Within HSE06 on r2SCAN geometries, a single interstitial Ni atom in a-Ta<sub>3</sub>N<sub>5</sub> (+3 charge state, Fermi level at the middle of the gap, averaged over supercells using the most stable site in each) (remark: not checked against measurements; a learned potential made the glass) is found to have a solution energy relative to a free Ni atom of -4.25 eV.
Cu at an interstitial site in Mo<sub>3</sub>Si (Pm-3n, #223) was studied in r²SCAN (remark: not checked against measurements), where its dissolution energy of Cu, referenced to bulk Cu equals 6.04 eV.